Q: What does optB88-vdW//rev-vdW-DF2 give for the reaction Ru(EtCp)2* → Ru(EtCp)* + (EtCp)* on Ru(0001) precovered with 7.5 NH per nm² (slab cell with a surface area of 1.59 nm²) (remark: the same calculation in rev-vdW-DF2 missed its lab check on clean surfaces' barriers; a lower path, on which other bonds change too, may exist; the path may rise further; only an estimate, as no saddle converged)?
A: The forward activation barrier from the adsorbed reactant is 2.43 eV and the E$_{TS}$ relative to the gas-phase reactant is 1.10 eV.